formula & space group & system & method & remark & result \\
\hline
MeOH adsorbed on Si(100)-(2×1), with one NH2 and one H on each dimer, and every NH2 on the same side of the row & - & intact molecule, surface coverage 0.85 nm^-2 & ωB97M-V//r2SCAN+rVV10 & not checked against measurements & binding energy to the surface (negative if bound) -0.58 eV \\
scission of surface-bound Ir(CH2CHCH2)3 into surface-bound Ir(CH2CHCH2)2 and CH2CHCH2 on Ir(111) & - & - & harmonic transition-state theory on RPBE//rev-vdW-DF2 & only an estimate, as no saddle converged; the reactant is unbound in this method, so this means little & log10 of the forward rate coefficient in s⁻¹ at 200 °C 2.6; log10 of the forward rate coefficient in s⁻¹ at 300 °C 4.4; log10 of the forward rate coefficient in s⁻¹ at 400 °C 5.6 \\
the gas-phase dissociative ionization e⁻ + InMe2(dmp) → InMe2 + dmp⁺ (rearranged) + 2 e⁻ & - & dmp: 3-dimethylaminopropyl & ωB97M-V//ωB97X-D3(BJ) & not checked against measurements & 0 K thermochemical threshold energy 8.22 eV \\
hydroxylated α-cristobalite SiO2(101) with 4.9 single silanols per nm² & - & reaction O-H* + Sn(tBu)(NMe2)3 → O-Sn(tBu)(NMe2)2* + HNMe2 (first ligand exchange), 1.63 nm² surface cell & r2SCAN+rVV10 & this method missed its lab check on barriers; no saddle was found; the barrier from the intact adsorbed state is unknown & Ea from the start of the path 0.00 eV; overall barrier height, largest energy difference between any state and a later, higher one, counting desorption 0.44 eV \\
reaction RhCp(CO)2* → Rh(CO)2* + (Cp)* on Rh(111) & - & - & optB88-vdW//rev-vdW-DF2 & this method puts whole depositions too far uphill & ΔrE for separately adsorbed species -0.68 eV \\
HfF4(100) with one added HfF4 unit & - & reaction Hf(acac)* + 3 F* → HfF3(acac)(g) at the added Hf atom (originally bonded to 6 F), 1.52 nm² cell & r2SCAN+rVV10 & not checked against measurements & desorption energy of the etching product 2.85 eV \\
IGZO & P2/m, #10 & vanadium substitutional on Ga, Ga and Zn ordered in rows, charge +2, atom: O with 1 V at 1.71 Å and 2 Zn at 2.08 Å, 1.7 Å from the defect & r2SCAN ΔSCF & such values missed their lab check & O 1s binding energy shift with respect to the corresponding site in the pristine bulk 1.37 eV; O 1s BE shift referenced to the mean over O sites in the pristine host 1.45 eV; initial-state term of ΔEB(O 1s) (defective minus perfect crystal, same site) 1.92 eV; ΔEB(O 1s) due to final-state effects (vs. the same site in the pristine host) -0.55 eV \\
CoF on Si-terminated CoSi2(111) & - & - & RPBE//rev-vdW-DF2 & the same calculation in rev-vdW-DF2 missed its lab check; some starts fell apart, so it may be short-lived & reaction energy of formation from solid cobalt, gaseous HF and gaseous H2 -0.48 eV \\
amorphous In-Ga-Zn-O (In:Ga:Zn = 2:1:2) & - & O atom (bonded to 1 In, 1 Ga and 1 Zn; 1.81 Å from the defect) at interstitial H (charge -1; as a hydroxyl; nearest metals Zn at 2.4 Å, Zn at 2.4 Å, Zn at 2.6 Å, In at 2.9 Å and In at 3.0 Å) & r2SCAN & not checked against measurements; a learned potential made the glass; it may ionize in a larger cell; metals trap two of the electrons, and in HSE06 such forms are almost never as stable as charge +1; includes a lasting rearrangement of the glass; without the cell's charged background, about 0.2 eV higher per unit of positive charge; with the core hole its sign may differ & O 1s binding energy shift without final-state effects, relative to the O average in the defect-free film -0.07 eV; change in the atom's initial-state O 1s binding energy on introducing the defect 0.13 eV \\
amorphous In-Ga-Zn-O (In:Ga:Zn = 2:2:1) & - & Zn atom (bonded to 5 O at 2.02 to 2.24 Å), defect-free quenched configuration #1 & r2SCAN with semicore states & such values missed their lab check; a learned potential made the glass & C_Q(⁶⁷Zn) 12.0 MHz \\
wurtzite AlN & P63mc & H on N's site, charge -1, 1 unpaired electron, H relaxed off the site, like an interstitial beside a vacancy & HSE06 & from a small supercell, whose images affect the defect strongly; rough, as a distortion around the defect is nearly unstable & k_stretch(H–Al) for the Al closest to H among those adjacent to it or to its initial site 4.7 eV/Å²; H–Al stretching force constant for the 2nd nearest Al atom among the neighbors of H and of its initial site 0.0 eV/Å²; H–Al stretching force constant for the 3rd nearest Al among the neighbors of H and of its initial site 0.0 eV/Å²; spring constant for stretching between hydrogen and each of the 2 closest nitrogen atoms adjacent to it or to its initial position 2.7 eV/Å²; H–Al bond-stretching force constant (4th to 5th closest Al atoms among the neighbours of H and of its original site) -1.2 eV/Å²; H–N stretching force constant for the 3rd to 4th nearest N among the neighbors of H and of its initial site 2.7 eV/Å² \\
α-alumina & R-3c, #167 & interstitial Co (Co_i), most stable geometry for each charge state & HSE06 & not checked against measurements & ΔV_rel (q = +3, EF = EV) 12.6 Å3; relaxation volume in charge state +3 with the Fermi level at the conduction band minimum 37.2 Å3; dE_f/dε_∥ ((001) biaxial strain, tension positive, charge state +3, EF = E_VBM) 103 meV/%; ∂E_form/∂ε for [100] uniaxial loading with free lateral relaxation, tensile strain positive, charge +3, Fermi energy at the VBM 36 meV/% \\
unsupported 6-cation-layer (001) slab cleaved from ferroelectric o-Hf0.5Zr0.5O2 (Pca21) & - & polar axis c, Hf and Zr in alternate planes, with 2 × (O added as a peroxide) on each face per 26 Å² cell, faces named by its polarization as cut & LDA on r2SCAN+rVV10 geometries & not checked against measurements; the film left that phase as it relaxed, and what it became depends on the search & slab energy in excess of the bulk crystal and free O2 at 0 K, divided by the total area of both surfaces 1.699 J/m²; relative energy (references: bulk monoclinic P21/c and free O2, 0 K) 511.2 meV per cation; E_vac at the face with positive polarisation charge referenced to E_vac at the face with negative polarisation charge -0.99 eV \\
tantalum disilicide & P6222, #180 & jump of one host Si atom into a neighboring Si vacancy, jump distance 2.55 Å, fractional displacement (0.32, 0.16, 0.33) & PBEsol + a wind-force scattering model & the same calculation in r2SCAN missed its lab check; its sign is often wrong in transition metals & electromigration wind-force coefficient K, Z*_wind × ρ, with j parallel to the jump vector (negative = force in the direction of electron flow) -79 μΩ·cm \\
clean (110) surface of GaP & - & surface P atom (bonded to 3 Ga; level with the surface's top heavy atom; one of 6 alike) & r2SCAN ΔSCF on r2SCAN+rVV10 geometries & - & binding energy Eb of the phosphorus 2p3/2 level with respect to the vacuum level on a scale anchored to one measured peak 133.49 eV; ΔEB(P 2p3/2) relative to the substrate line -0.28 eV; P 2p3/2 CLS in the initial-state approximation, relative to the substrate peak -0.40 eV; P 2p3/2 core-level shift from the substrate line (final-state part only) 0.12 eV \\
adsorbate-free monoclinic HfO2(-111) & - & one impact of a neutral 50 eV Ar atom, incident along the normal, aimed at a point 0.1 Å from the highest Hf atom, on a line that passes 1.69 Å from O at the top and 0.10 Å from Hf 0.9 Å below the top, slab at 0 K, depths below the host's highest atom, negative above it & r2SCAN molecular dynamics & the pseudopotentials make the closest collision's repulsion too high; one trajectory, not a mean & projectile–nearest-atom separation at 26.8 fs 1.66 Å; projectile–nearest-atom separation at 33.8 fs 2.54 Å; projectile–nearest-atom separation at 40.2 fs 2.90 Å; projectile–nearest-atom separation at 46.5 fs 3.32 Å \\
Ru–C2H4 bond cleavage in adsorbed Ru(C2H4), giving Ru* + C2H4*, on Ru(10-15) & - & - & harmonic transition-state theory on r2SCAN+rVV10//rev-vdW-DF2 & the same calculation in rev-vdW-DF2 missed its lab check on barriers; no saddle was found on the path & log10 of the forward rate coefficient in s⁻¹ at 200 °C 10.2; log10 of the forward rate coefficient in s⁻¹ at 300 °C 10.8; log10 of the forward rate coefficient in s⁻¹ at 400 °C 11.2; log₁₀(k_−1/s⁻¹), reverse step, per site with θ = 1 for each reacting adsorbate, T = 300 °C 10.8 \\
amorphous In-Ga-Zn-O (In:Ga:Zn = 2:1:3) & - & O vacancy (charge +1; the missing O was bonded to 2 In and 2 Zn; nearest metals Zn at 2.0 Å, In at 2.0 Å, In at 2.4 Å, Zn at 2.8 Å and In at 3.4 Å) & r2SCAN & not checked against measurements; a learned potential made the glass; it may ionize in a larger cell; this form is never the stable one in HSE06 & second-moment width √M2 of the full In, Ga and H ESR hyperfine envelope 421.2 mT; second-moment width √M2 of the full In, Ga and H ESR hyperfine envelope omitting the nucleus with the largest share of M2 21.6 mT; PR_spin (fraction of cell, ≈160 atoms) 0.050 \\
gaseous HfF(NMe2)3⁺ & - & doublet, cation of: tris(dimethylamido)fluorohafnium & ωB97X-D3(BJ) & - & Hf partial atomic charge (Hirshfeld) 0.84 e; F partial atomic charge (Hirshfeld) -0.27 e; lowest Hirshfeld charge on a single dimethylamido ligand 0.01 e; maximum Hirshfeld group charge q(NMe2) of an individual dimethylamido ligand 0.42 e; Hirshfeld spin on Hf -0.03; Hirshfeld spin on F 0.00 \\
the reaction CH3CCHC(CH3)O* → CH3CCHCCH3* + O* on Al/Rh-terminated RhAl(110) & - & - & rev-vdW-DF2 & this method missed its lab check & activation energy from the adsorbed reactant 0.51 eV \\
regular Si-O bond near the interface of HfO2/SiO2 on Si0.75Ge0.25(001) strained to Si & - & 0.5 Å into the amorphous SiO2 from interface 1, the upper (001) face of Si0.75Ge0.25 against SiO2, total charge 0, reaction: Si-O + NH3 → Si-NH2 + H-O & HSE06 & one path at one site in one model; may include a change elsewhere in the stack; not checked against measurements & initial-state energy, EIS, with the lone neutral site and NH3 in the gas phase as the energy zero -1.70 eV; saddle-point energy relative to the neutral site and NH3 at infinite separation 1.39 eV \\
indium gallium oxide (amorphous, 1 In per 2 Ga) & - & In atom (bonded to 6 O; 3.80 Å from the defect) at an O vacancy (charge 0; the missing O was bonded to 1 In and 2 Ga; nearest metals Ga at 1.4 Å, Ga at 2.0 Å, In at 2.1 Å, Ga at 3.4 Å and Ga at 3.4 Å) & HSE06 on r2SCAN geometries & such values missed their lab check, which had only other elements; a learned potential made the glass & ¹¹⁵In NMR quadrupolar coupling parameter C_Q -326 MHz \\
gas-phase dissociation PhPO3H2⁻ → C6H6O3P⁻ (SMILES [O]P(=O)(O)c1ccccc1) + H & - & parent molecule: phenylphosphonic acid & ωB97M-V//ωB97X-D3(BJ) & not checked against measurements; the ion is at best metastable & fragmentation energy at 0 K 0.55 eV \\
unsupported 8-cation-layer ZrO2 (101) slab cleaved from the centrosymmetric orthorhombic Pbcn phase & - & indexed in a 5.0 × 5.6 × 5.2 Å basis, double-sided H2O adsorption, 2 per side per 41 Å² cell & one-shot HSE06 on r2SCAN+rVV10 orbitals and geometries & the same calculation in r2SCAN+rVV10 missed its lab check; the Pbcn crystal isn't quite a minimum; it may have no barrier to the lower form; only metastable & E_surf (mean of both faces, relative to the crystal and free H2O at 0 K) 0.26 J/m² \\